First-principles data

| Compound | Symmetry | Case | Theory | Atomic volume [Å³ per atom] |
|---|---|---|---|---|
| Ta3W3Mo2 | Immm | +2.4% uniaxial strain along [001] | r2SCAN | 16.7 |